DFT results

We ran DD-PBE0 on r2SCAN geometries on an extra Ti atom in amorphous Si2N2O (mean over cells' lowest sites) (remark: not checked against measurements; a learned potential made the glass; the guest binds to a flaw of the glass in some cells) and found that its (+1/0) level relative to the valence band maximum is 3.57 eV.

When freestanding monolayer h-BN with Nb substituted at the N site is calculated with r2SCAN+rVV10 + SOC (remark: such values missed their lab check), the (+2/+1) level relative to the valence band maximum is -1.68 eV and the vacuum-referenced (+2/+1) charge transition level is -7.72 eV.

When Sc on Mo's site in 2H-MoSe2 in P63/mmc is calculated with DD-RSH-CAM (remark: less sure for a partly filled d or f shell; a charge may not be stable; this method missed its lab check), the (-2/-3) level relative to the valence band maximum is 1.36 eV and the (-2/-3) level's depth below the conduction band minimum is 0.03 eV.

When a Pb-for-Nb substitution (Pb_Nb) in ferroelectric lithium niobate is calculated with HSE06 (remark: spin-orbit coupling matters here, and is left out; the host's gap is unsure; not checked against measurements), the (+1/-1) level relative to the valence band maximum is 1.35 eV, the (+1/-1) level's depth below the conduction band minimum is 3.78 eV, the (-1/-3) level relative to the valence band maximum is 3.59 eV and the (-1/-3) level's depth below the conduction band minimum is 1.54 eV.

When a N–Nb defect pair (N_O–Nb_Hf) in monoclinic hafnium oxide (minimum-energy configuration at every charge state) is calculated with DD-r2SCAN (remark: the pair may not be bound; its two charges lie on unlike sites or axes; not checked against measurements), the (-1/-2) level relative to the valence band maximum is 5.33 eV, the dε(-1/-2)/dP, referenced to the VBM is 38 meV/GPa and the pressure coefficient of the (-1/-2) transition level relative to the conduction band, as depth below the CBM is -30 meV/GPa.

When a La–Y defect pair (La_Zr–Y_Hf) in ordered Hf0.5Zr0.5O2 in #7 (chemically ordered alloy, most stable configuration at every charge state) is calculated with HSE06 (remark: the pair may not be bound; not checked against measurements), the (0/-2) level relative to the valence band maximum is 1.09 eV, the dε(0/-2)/dP, referenced to the VBM is 2 meV/GPa and the pressure coefficient of the (0/-2) transition level relative to the conduction band, as depth below the CBM is 8 meV/GPa.

We ran HSE06 on a C-for-Al substitution (C_Al) in ordered Ga0.5Al0.5Sb in #115 (ordered alloy) (remark: spin-orbit coupling matters here, and is left out; a charge may not be stable; this method missed its lab check) and found that its (0/-1) level relative to the valence band maximum is 1.02 eV and its (0/-1) level's depth below the conduction band minimum is 0.08 eV.

We ran r2SCAN with HSE06 band edges on a Ni-for-Al substitution (Ni_Al) in ordered In0.25Al0.75P in #215 (ordered alloy) (remark: less sure for a partly filled d or f shell; a charge may not be stable; the host's gap may be too narrow; this method missed its lab check) and found that its (+2/+1) level relative to the valence band maximum is 0.09 eV, its (+2/+1) level's depth below the conduction band minimum is 2.31 eV, its (+1/0) level relative to the valence band maximum is 0.25 eV and its (+1/0) level's depth below the conduction band minimum is 2.15 eV.

When a Ti–O defect pair (Ti_Zr–O_i) in monoclinic zirconia in #14 (minimum-energy configuration at every charge state) is calculated with r²SCAN (remark: not checked against measurements), the (0/-2) level relative to the valence band maximum is 1.53 eV, the dε(0/-2)/dP, referenced to the VBM is -19 meV/GPa and the pressure coefficient of the (0/-2) transition level relative to the conduction band, as depth below the CBM is 20 meV/GPa.

We ran HISS on a Mo-for-Cd substitution (Mo_Cd) in cadmium telluride (spin-polarized, total moment 2 μB at charge state +2 and 3 μB at charge state +1) (remark: this method missed its lab check) and found that its (+2/+1) level relative to the valence band maximum is 0.32 eV and its (+2/+1) level's depth below the conduction band minimum is 1.53 eV.

When a P–Sn defect pair (P_Si–Sn_Si) in quartz (silica) in #154 (spin-polarized, total moment 0 μB at charge state +1 and 1 μB at charge state 0) is calculated with HISS (remark: this method missed its lab check), the (+1/0) level relative to the valence band maximum is 5.75 eV and the (+1/0) level's depth below the conduction band minimum is 3.22 eV.

We ran r²SCAN on a N-for-O substitution (N_O) in anatase titanium dioxide in #141 (total magnetization (μB): 1 for q = +6, 0 for q = +5, metastable minimum for q = +6) (remark: it has rearranged away from the named sites; one charge is never the lowest (negative U); an unsure charge correction; one charge would lose its carrier to a band; the host itself traps this carrier about as well; this method missed its lab check) and found that its (+6/+5) level relative to the valence band maximum is -0.20 eV and its (+6/+5) level's depth below the conduction band minimum is 2.72 eV.

We ran dielectric-dependent range-separated hybrid r2SCAN on an adatom of F on free-standing monolayer WS2 (2H) under 2% biaxial compression (remark: such values missed their lab check) and found that its (+1/0) level relative to the valence band maximum is 0.75 eV, its (+1/0) level's depth below the conduction band minimum is 2.38 eV, its vacuum-referenced (+1/0) charge transition level is -5.61 eV, its (0/-1) level relative to the valence band maximum is 1.49 eV, its (0/-1) level's depth below the conduction band minimum is 1.64 eV and its vacuum-referenced (0/-1) charge transition level is -4.87 eV.

We ran DD-RSH-CAM on an Al-for-Ti substitution (Al_Ti) in cubic strontium titanate (remark: this method missed its lab check) and found that its (+1/-1) level relative to the valence band maximum is 1.19 eV and its (+1/-1) level's depth below the conduction band minimum is 3.08 eV.

We ran DD-RSH-CAM on Rh on Al's site in InAl3As4 in P-43m (an ordered alloy) (remark: less sure for a partly filled d or f shell) and found that its (+1/0) level relative to the valence band maximum is 0.54 eV, its (+1/0) level's depth below the conduction band minimum is 1.72 eV, its (0/-1) level relative to the valence band maximum is 0.91 eV, its (0/-1) level's depth below the conduction band minimum is 1.35 eV, its (-1/-2) level relative to the valence band maximum is 1.88 eV and its (-1/-2) level's depth below the conduction band minimum is 0.38 eV.

We ran DD-r2SCAN on Al on Ge's site next to N on O's site in α-quartz GeO2 in P3121 (in its lowest form at each charge) (remark: its two charges lie on unlike sites or axes; not checked against measurements) and found that its (+1/0) level relative to the valence band maximum is 3.05 eV.